| Compound | Symmetry | Case | Method | Remark | Result |
|---|---|---|---|---|---|
| gallium nitride | No. 186 | B substituting for Ga at an a-type threading edge dislocation (TED), Burgers vector 1/3⟨11-20⟩, line along [0001], glide plane (1-100), core structure: 5/7 ring, one defect per 10.4 Å of line | DFT-r2SCAN | this method missed its lab check in Si | E_b to the dislocation (q = 0, E_b > 0 attractive) 2.74 eV |
| bare Ti(0001) surface | - | ordered monolayer of the carboxylic acid C11H5F17O2 (R-COOH → RCOO* + ½ H2, R = 1H,1H,2H,2H-perfluorodecyl), 2.69 molecules/nm², 1 per cell | BEEF-vdW on rev-vdW-DF2 geometries | this kind of calculation missed its lab check; r2SCAN+rVV10's magnetism here may be an artefact; such changes were mostly too negative; a carboxylate has bent over, and binds through its carbon too; without spin, though the layer may be magnetic | ΔΦ -0.76 eV |
| adsorbate-free amorphous Al2O3 | - | ligand transfer O* + NbF5 → O-NbF4* + F*, which hands F to a top Al atom (originally bonded to 3 O), surface area of 1.11 nm² per cell | HSE06-D3(BJ)//r2SCAN+rVV10 | not checked against measurements; one patch of a glass that a learned potential made; the ligand ends on another atom | product energy relative to the isolated reactants, at the most favourable site found -3.62 eV |
| fcc nickel | - | Ni-vacancy-assisted migration of Ni-site Ti, path: the lowest for long-range travel | DFT-PBEsol | the same calculation in RPBE missed its lab check | ΔP_min, lowest principal value of the transition-state elastic dipole tensor less the orientational average of the ground-state one (P > 0 for expansion) -1.9 eV; second-largest eigenvalue of the migration dipole tensor P_sad − ⟨P_gs⟩, ground state averaged over its orientations, positive sign for dilation 0.8 eV; max. principal value of the migration dipole tensor, transition state minus orientational average of the ground state (> 0 for expansion) 8.7 eV |